First-principles data

The O atom (of those within 4 Å) whose 1s level changes most at an O vacancy (charge +2) in amorphous mixed oxide of indium, gallium and zinc in the atomic proportions 2:1:1 was studied in r2SCAN with a full core hole (remark: such values missed their lab check; a learned potential made the glass; some sites aren't minima in HSE06; some sites include a lasting rearrangement of the glass), where its site-to-site scatter of the normalized first moment of the O K-edge absorption spectrum (1σ, 34 sites) equals 0.26 eV, its site-averaged O K-edge NEXAFS centroid for the 4 atoms with a first coordination shell of 2 In and 1 Ga (528–548 eV window, 1 eV broadening, calibrated to the experimental peak position of ZnO) equals 538.41 eV, its center of gravity of the O K-edge absorption from 528 to 548 eV (mean of the 4 sites coordinated to 2 In, 1 Ga and 1 Zn, with 1 eV broadening, energy scale calibrated to the measured ZnO peak) equals 538.61 eV, its site-averaged O K-edge NEXAFS centroid for the 3 atoms with a first coordination shell of 2 In and 2 Zn (528–548 eV window, 1 eV broadening, calibrated to the experimental peak position of ZnO) equals 538.39 eV, its site-averaged O K-edge NEXAFS centroid for the 3 atoms with a first coordination shell of 3 In and 1 Ga (528–548 eV window, 1 eV broadening, calibrated to the experimental peak position of ZnO) equals 538.37 eV and its center of gravity of the O K-edge absorption from 528 to 548 eV (mean of the 6 sites coordinated to 1 In, 1 Ga and 1 Zn, with 1 eV broadening, energy scale calibrated to the measured ZnO peak) equals 538.58 eV.
Within r2SCAN with half a core hole, the O atom (of those within 4 Å) whose 1s level changes most at an O vacancy (charge +2) in amorphous indium gallium oxide with an atomic In:Ga ratio of 2:1 (remark: such values missed their lab check; a learned potential made the glass; some sites aren't minima in HSE06; some sites include a lasting rearrangement of the glass) is found to have a site-to-site scatter of the normalized first moment of the O K-edge absorption spectrum (1σ, 35 sites) of 0.35 eV, a site-averaged O K-edge NEXAFS centroid for the 11 atoms with a first coordination shell of 2 In and 1 Ga (528–548 eV window, 1 eV broadening, calibrated to the experimental peak position of ZnO) of 538.67 eV, a site-averaged O K-edge NEXAFS centroid for the 7 atoms with a first coordination shell of 2 In and 2 Ga (528–548 eV window, 1 eV broadening, calibrated to the experimental peak position of ZnO) of 538.93 eV, a 5-site mean of the normalised first moment M1/M0 of the O K-edge XAS for absorbers bonded to 3 In (528–548 eV integration window, 1 eV broadening, calibrated against the measured ZnO peak) of 538.35 eV, a site-averaged O K-edge NEXAFS centroid for the 6 atoms with a first coordination shell of 3 In and 1 Ga (528–548 eV window, 1 eV broadening, calibrated to the experimental peak position of ZnO) of 538.47 eV and a site-averaged O K-edge NEXAFS centroid for the 4 atoms with a first coordination shell of 1 In and 2 Ga (528–548 eV window, 1 eV broadening, calibrated to the experimental peak position of ZnO) of 539.16 eV.
Within LAK with a full core hole on r2SCAN geometries, the O atom (of those within 4 Å) whose 1s level changes most at an O vacancy (charge +2) in amorphous mixed oxide of indium, gallium and zinc in the atomic proportions 4:1:1 (remark: such values missed their lab check; a learned potential made the glass; some sites include a lasting rearrangement of the glass) is found to have a site-to-site scatter of the normalized first moment of the O K-edge absorption spectrum (1σ, 31 sites) of 0.27 eV, a site-averaged O K-edge NEXAFS centroid for the 5 atoms with a first coordination shell of 2 In and 1 Ga (528–548 eV window, 1 eV broadening, calibrated to the experimental peak position of ZnO) of 538.34 eV, a center of gravity of the O K-edge absorption from 528 to 548 eV (mean of the 4 sites coordinated to 2 In, 1 Ga and 1 Zn, with 1 eV broadening, energy scale calibrated to the measured ZnO peak) of 538.34 eV, a 5-site mean of the normalised first moment M1/M0 of the O K-edge XAS for absorbers bonded to 3 In (528–548 eV integration window, 1 eV broadening, calibrated against the measured ZnO peak) of 538.13 eV, a 6-site mean of the normalised first moment M1/M0 of the O K-edge XAS for absorbers bonded to 4 In (528–548 eV integration window, 1 eV broadening, calibrated against the measured ZnO peak) of 538.07 eV and a center of gravity of the O K-edge absorption from 528 to 548 eV (mean of the 4 sites coordinated to 1 In, 1 Ga and 1 Zn, with 1 eV broadening, energy scale calibrated to the measured ZnO peak) of 538.57 eV.